Simulation summary

| compound | space group | case | theory | on-site force constant of O along the softest direction [eV/Å²] | intermediate principal on-site spring constant k_mid of oxygen [eV/Å²] | on-site force constant of O along the stiffest direction [eV/Å²] |
|---|---|---|---|---|---|---|
| cubic BAs | F-43m | substitutional O impurity at the As site (O_As), net charge +1, off-centre O in the optimised geometry | r2SCAN | 5.8 | 10.5 | 27.5 |